Q: What does PBEsol+D4 give for ordered Mg0.2Zn0.8Se in R3m, rhombohedral?
A: The average volume per atom is 22.6 A^3/atom.

Task: estimate the r2SCAN meta-GGA result for GaAl2As2Sb in I-4m2 (+1.5% uniaxial strain along [100]).
Answer: average volume per atom 25.2 A^3/atom

Q: What does SevenNet-l3i5 (machine-learned potential) give for Ga3MoNbTi3 in P4mm, tetragonal (remark: doubtful: it relaxed to a cell whose proportions differ from the given one's by over 8%)?
A: The average volume per atom is 16.3 A^3/atom.

Task: estimate the WC result for CuGaIrTi in F-43m, cubic.
Answer: average volume per atom 13.9 A^3/atom